Simulation summary

Q: What does RPBE on r2SCAN+rVV10 geometries give for a shorted capacitor of polar (Pca21) ZrO2 (001) between N-ended HfN(111) electrodes (8 cation planes thick, rock-salt HfN strained to fit the film, abrupt single-domain model, polarization counted from cubic fluorite) (remark: the same calculation in HSE06 missed its lab check; an electrode reconstructed)?
A: The φ_Bn at the interface where P points from the electrode into the film is 1.72 eV, the n-type Schottky barrier with polarisation pointing towards the interface is 1.88 eV, the depth of the valence-band maximum below the electrode Fermi level (P away from the interface) is 2.23 eV and the hole barrier Φ_h at the interface with positive bound polarization charge is 2.07 eV.

Q: What does RPBE on r2SCAN+rVV10 geometries give for a zero-bias junction of FE Hf₀.₅Zr₀.₅O₂(001) (Pca2_1) with Ti-terminated TiN(111) on both sides (8 cation planes thick, ordered alloy, rock-salt TiN strained to fit the film, single domain, polarization counted from cubic fluorite, with Si in place of all the outermost cations at its top interface, polarized away from the top interface) (remark: the same calculation in HSE06 missed its lab check; an interface reacted; the film became distorted at an interface)?
A: The φ_Bn at the interface where P points from the electrode into the film is 1.41 eV, the n-type Schottky barrier with polarisation pointing towards the interface is 0.25 eV, the depth of the valence-band maximum below the electrode Fermi level (P away from the interface) is 2.75 eV and the hole barrier Φ_h at the interface with positive bound polarization charge is 3.90 eV.

Task: estimate the RPBE on r2SCAN+rVV10 geometries result for a ferroelectric Pca2_1 Hf₀.₅Zr₀.₅O₂(111) film sandwiched between Ru(0001) electrodes under short-circuit conditions (6 cation planes thick, ordered alloy, hcp Ru strained to fit the film, abrupt single-domain model, polarization counted from cubic fluorite, with Hf in place of all the outermost cations at its top interface, polarized away from the top interface) (remark: the same calculation in HSE06 missed its lab check).
Answer: φ_Bn at the interface where P points from the electrode into the film 1.56 eV, n-type Schottky barrier with polarisation pointing towards the interface 1.83 eV, depth of the valence-band maximum below the electrode Fermi level (P away from the interface) 2.58 eV and hole barrier Φ_h at the interface with positive bound polarization charge 2.31 eV

Task: estimate the TASK on r2SCAN+rVV10 geometries result for a capacitor at V = 0 (film: wurtzite AlN (0001), both electrodes: TiN (111) with Ti termination) (8 cation planes thick, rock-salt TiN strained to fit the film, abrupt single-domain model, with 1/3 N added for each outermost cation at its top interface, polarized toward the top interface) (remark: the same calculation in HSE06 missed its lab check).
Answer: φ_Bn at the interface where P points from the electrode into the film 2.73 eV, n-type Schottky barrier with polarisation pointing towards the interface 3.75 eV, depth of the valence-band maximum below the electrode Fermi level (P away from the interface) 3.31 eV and hole barrier Φ_h at the interface with positive bound polarization charge 2.29 eV

Task: estimate the PBEsol with a finer k-mesh on r2SCAN+rVV10 geometries result for a ferroelectric Pca2_1 HfO₂(001) film sandwiched between W(110) electrodes under short-circuit conditions (8 cation planes thick, bcc W strained to fit the film, abrupt single-domain model, polarization counted from cubic fluorite, with 1 O added for each outermost cation at its top interface, polarized toward the top interface) (remark: the same calculation in HSE06 missed its lab check).
Answer: φ_Bn at the interface where P points from the electrode into the film 1.52 eV, n-type Schottky barrier with polarisation pointing towards the interface 1.53 eV, depth of the valence-band maximum below the electrode Fermi level (P away from the interface) 2.84 eV and hole barrier Φ_h at the interface with positive bound polarization charge 2.84 eV

Task: estimate the RPBE on r2SCAN+rVV10 geometries result for a shorted capacitor of polar (Pca21) ZrO2 (111) between Ru(0001) electrodes (6 cation planes thick, hcp Ru strained to fit the film, abrupt single-domain model, polarization counted from cubic fluorite, with 1/2 H added for each outermost cation at its top interface, polarized toward the top interface) (remark: the same calculation in HSE06 missed its lab check).
Answer: φ_Bn at the interface where P points from the electrode into the film 1.44 eV, n-type Schottky barrier with polarisation pointing towards the interface 1.53 eV, depth of the valence-band maximum below the electrode Fermi level (P away from the interface) 2.50 eV and hole barrier Φ_h at the interface with positive bound polarization charge 2.41 eV

Q: What does HSE06 band edges on the r2SCAN+rVV10 line-up give for a wurtzite Al₀.₆₇Sc₀.₃₃N(0001) thin-film capacitor with its top and bottom Pt(111) electrodes shorted together (8 cation planes thick, ordered alloy with zigzag chains of the rarer cation, fcc Pt strained to fit the film, single domain, with 1/3 F added for each outermost cation at its top interface, polarized toward the top interface) (remark: this method missed its lab check)?
A: The φ_Bn at the interface where P points from the electrode into the film is 2.08 eV, the n-type Schottky barrier with polarisation pointing towards the interface is 1.27 eV, the depth of the valence-band maximum below the electrode Fermi level (P away from the interface) is 1.91 eV and the hole barrier Φ_h at the interface with positive bound polarization charge is 2.72 eV.

Task: estimate the RPBE on r2SCAN+rVV10 geometries result for a shorted capacitor of polar (Pca21) Hf0.5Zr0.5O2 (111) between Ir(111) electrodes (6 cation planes thick, ordered alloy, fcc Ir strained to fit the film, abrupt single-domain model, polarization counted from cubic fluorite, with 1/2 O removed for each outermost cation at its top interface, polarized toward the top interface) (remark: the same calculation in HSE06 missed its lab check).
Answer: φ_Bn at the interface where P points from the electrode into the film 1.85 eV, n-type Schottky barrier with polarisation pointing towards the interface 1.76 eV, depth of the valence-band maximum below the electrode Fermi level (P away from the interface) 2.28 eV and hole barrier Φ_h at the interface with positive bound polarization charge 2.36 eV

Q: What does PBEsol on r2SCAN+rVV10 geometries give for a ferroelectric Pca2_1 Hf₀.₅Zr₀.₅O₂(001) film sandwiched between W(110) electrodes under short-circuit conditions (8 cation planes thick, ordered alloy, bcc W strained to fit the film, abrupt single-domain model, polarization counted from cubic fluorite, with Zr in place of all the outermost cations at its top interface, polarized toward the top interface) (remark: the same calculation in HSE06 missed its lab check)?
A: The φ_Bn at the interface where P points from the electrode into the film is 1.31 eV, the n-type Schottky barrier with polarisation pointing towards the interface is 1.82 eV, the depth of the valence-band maximum below the electrode Fermi level (P away from the interface) is 2.74 eV and the hole barrier Φ_h at the interface with positive bound polarization charge is 2.23 eV.

Q: What does PBEsol on r2SCAN+rVV10 geometries give for a ferroelectric Pca2_1 Hf₀.₅Zr₀.₅O₂(001) film sandwiched between Mo(110) electrodes under short-circuit conditions (8-cation-plane ordered-alloy film, bcc Mo electrodes strained to the film's in-plane lattice, abrupt monodomain model, P referenced to cubic fluorite, top electrode's interfacial plane replaced by Ti, polarization directed away from the top interface) (remark: the same calculation in HSE06 missed its lab check)?
A: The φ_Bn at the interface where P points from the electrode into the film is 0.89 eV, the n-type Schottky barrier with polarisation pointing towards the interface is 1.39 eV, the depth of the valence-band maximum below the electrode Fermi level (P away from the interface) is 3.16 eV and the hole barrier Φ_h at the interface with positive bound polarization charge is 2.65 eV.

Task: estimate the PBEsol with a finer k-mesh on r2SCAN+rVV10 geometries result for a zero-bias junction of FE Hf₀.₅Zr₀.₅O₂(001) (Pca2_1) with Ta-terminated TaN(111) on both sides (8 cation planes thick, ordered alloy, rock-salt TaN strained to fit the film, abrupt single-domain model, polarization counted from cubic fluorite, with 1/2 O removed and 1/2 N added for each outermost cation at its top interface, polarized toward the top interface) (remark: the same calculation in HSE06 missed its lab check; an electrode reconstructed; a band edge is near the Fermi level in r2SCAN+rVV10, so carriers may spill into the film; electrons in the film probably pin an interface's barrier).
Answer: φ_Bn at the interface where P points from the electrode into the film 0.76 eV, n-type Schottky barrier with polarisation pointing towards the interface 0.19 eV, depth of the valence-band maximum below the electrode Fermi level (P away from the interface) 3.27 eV and hole barrier Φ_h at the interface with positive bound polarization charge 3.84 eV

Task: estimate the LDA on r2SCAN+rVV10 geometries result for a shorted capacitor of polar (Pca21) Hf0.5Zr0.5O2 (001) on Ti-ended TiN(111) and under W(110) (8 cation planes thick, ordered alloy, rock-salt TiN and bcc W strained to fit the film, abrupt single-domain model, polarization counted from cubic fluorite, polarized away from the top interface) (remark: the same calculation in HSE06 missed its lab check; the film became distorted at an interface).
Answer: n-type Schottky barrier with polarisation pointing towards the interface 0.29 eV

Task: estimate the r2SCAN+rVV10 result for a w-AlN(0001) parallel-plate capacitor (HfN(110) plates, shorted, V = 0) (sharp-interface monodomain model, 8 cation planes, HfN (NaCl prototype, Fm-3m) strained to the film's in-plane cell) (remark: the same calculation in HSE06 missed its lab check).
Answer: φ_Bn at the interface where P points from the electrode into the film 2.81 eV, n-type Schottky barrier with polarisation pointing towards the interface 1.68 eV, depth of the valence-band maximum below the electrode Fermi level (P away from the interface) 2.09 eV and hole barrier Φ_h at the interface with positive bound polarization charge 3.22 eV

Q: What does HSE06 band edges on the r2SCAN+rVV10 line-up give for a wurtzite Al₀.₈₆Sc₀.₁₄N(0001) thin-film capacitor with its top and bottom Rh(111) electrodes shorted together (thickness 8 cation planes, cation-ordered alloy (zigzag chains of the less abundant cation), fcc-Rh strained in plane to the ferroelectric, atomically sharp interfaces, monodomain) (remark: this method missed its lab check)?
A: The φ_Bn at the interface where P points from the electrode into the film is 2.57 eV, the n-type Schottky barrier with polarisation pointing towards the interface is 2.66 eV, the depth of the valence-band maximum below the electrode Fermi level (P away from the interface) is 2.25 eV and the hole barrier Φ_h at the interface with positive bound polarization charge is 2.16 eV.

Task: estimate the PBEsol with a finer k-mesh on r2SCAN+rVV10 geometries result for a shorted capacitor of polar (Pca21) HfO2 (001) between Nb(110) electrodes (8 cation planes thick, bcc Nb strained to fit the film, abrupt single-domain model, polarization counted from cubic fluorite) (remark: the same calculation in HSE06 missed its lab check).
Answer: n-type Schottky barrier with polarisation pointing towards the interface 1.66 eV

Task: estimate the spin-polarized r2SCAN+rVV10 on geometries relaxed without spin result for an MFM capacitor of tetragonal (P4mm) KNbO₃ (001) with its VN(001) top and bottom electrodes shorted (16 cation planes thick, ending in NbO2 below and KO above, rock-salt VN strained to fit the film, started as one domain, polarized away from the top interface) (remark: the same calculation in HSE06 missed its lab check; sensitive to the k-mesh; carriers spilled into the film in r2SCAN+rVV10, so barriers and fields reflect a pinned band edge, not the interface).
Answer: φ_Bn at the interface where P points from the electrode into the film -0.48 eV, n-type Schottky barrier with polarisation pointing towards the interface -0.27 eV, depth of the valence-band maximum below the electrode Fermi level (P away from the interface) 2.46 eV and hole barrier Φ_h at the interface with positive bound polarization charge 2.26 eV